## IrSBr5 (Cc)
HSE06 results
calculated E_g (direct): 2.94 eV